Calculated properties

1. NaCaVF5 in Cc: r²SCAN+U magnetic moment per atom 0.00 Bohr magnetons per atom
2. BaBi2 in P2_1/m, monoclinic: DFT-r2SCAN magnetic moment per atom 0.00 Bohr magnetons per atom
3. LaMgGe in P4/nmm: DFT-r2SCAN magnetic moment per atom 0.28 Bohr magnetons per atom
4. ordered K1.25Na0.75S in Pm, monoclinic: HSEsol magnetic moment per atom 0.00 Bohr magnetons per atom
5. Na3AuS2 in Ibam: DFT-r2SCAN magnetic moment per atom 0.00 Bohr magnetons per atom
6. Rb2Mn3S4 in Ibam: DFT-r2SCAN magnetic moment per atom 0.00 Bohr magnetons per atom
7. Cs2KCd3 in P6_3/mmc, hexagonal: DFT-r2SCAN magnetic moment per atom 0.00 Bohr magnetons per atom
8. Li2MgHfO4 in I-4m2, tetragonal: DFT-r2SCAN magnetic moment per atom 0.00 Bohr magnetons per atom
9. Re2Os2IrAl5 in P4mm, tetragonal: DFT-r2SCAN magnetic moment per atom 0.00 Bohr magnetons per atom
10. SrReN3 in C2/c, monoclinic: DFT-PBE magnetic moment per atom 0.00 Bohr magnetons per atom
11. KCu3S2 in C2/m, monoclinic: DFT-HSE06 magnetic moment per atom 0.00 Bohr magnetons per atom
12. murdochite-type PbCu6O8: DFT-r2SCAN magnetic moment per atom 0.00 Bohr magnetons per atom
13. CaMnCoB6 in Imm2: DFT-r2SCAN magnetic moment per atom 0.00 Bohr magnetons per atom
14. RbCaAlF6 in F-43m: r²SCAN+rVV10 magnetic moment per atom 0.00 Bohr magnetons per atom
15. Ti2FeCu2 in I4/mmm, tetragonal: DFT-r2SCAN magnetic moment per atom 0.04 Bohr magnetons per atom
16. BaAl2Se4 in P4/nbm, tetragonal: HSEsol magnetic moment per atom 0.00 Bohr magnetons per atom
17. Mn2SiO4 in Fd-3m, cubic: DFT-PBE magnetic moment per atom 0.00 Bohr magnetons per atom
18. Tl3CoF6 in R-3m: r²SCAN+U magnetic moment per atom 0.00 Bohr magnetons per atom
19. Rb2Hg2PdBr8 in C2/m, monoclinic: DFT-PBE magnetic moment per atom 0.00 Bohr magnetons per atom
20. BaO in P-6m2, hexagonal: DFT-r2SCAN magnetic moment per atom 0.00 Bohr magnetons per atom
21. Tl2Cu2MgO4 in I4/mmm, tetragonal: r²SCAN+rVV10 magnetic moment per atom 0.00 Bohr magnetons per atom
22. Tl2MnCr2O6 in P21/c: r²SCAN+rVV10 (remark: the magnetic order is undecided) magnetic moment per atom 0.00 Bohr magnetons per atom
23. KNaB2S4 in P-1: r²SCAN+rVV10 magnetic moment per atom 0.00 Bohr magnetons per atom
24. YMg2Rh3 in P4/mmm: DFT-r2SCAN magnetic moment per atom 0.00 Bohr magnetons per atom
25. CrOF2 in P3112: DFT-PBE magnetic moment per atom 0.00 Bohr magnetons per atom
26. TlPbBrCl2 in Cmcm, orthorhombic: r²SCAN+rVV10 magnetic moment per atom 0.00 Bohr magnetons per atom
27. Mg(IO3)2 in P3, trigonal: HSE06+D3 magnetic moment per atom 0.00 Bohr magnetons per atom
28. K2FeCl6 in Fm-3m: DFT-PBE magnetic moment per atom 0.22 Bohr magnetons per atom
29. MnAl2O4 spinel in Fd-3m, cubic: DFT-r2SCAN magnetic moment per atom 0.00 Bohr magnetons per atom
30. Li4NiWO6 in C2: DFT-r2SCAN (remark: the magnetic order is undecided) magnetic moment per atom 0.00 Bohr magnetons per atom
31. CaWO4 in Cmcm, orthorhombic: DFT-r2SCAN magnetic moment per atom 0.00 Bohr magnetons per atom
32. Cs2KScCl6 in Fm-3m: DFT (LDA) magnetic moment per atom 0.00 Bohr magnetons per atom